First-principles data

At the r2SCAN level, Ir3HfLu2 (P4/mmm) shows an electrons per atom (filled shells, Lu 5d) of 2.2, a band centre from the Fermi level (filled shells, Lu 5d) of -3.24 eV, an electrons per atom (filled shells, Lu 4f) of 14, a band centre from the Fermi level (filled shells, Lu 4f) of -4.61 eV, an electrons per atom (filled shells, Hf 5d) of 2.9 and a band centre from the Fermi level (filled shells, Hf 5d) of -3.89 eV.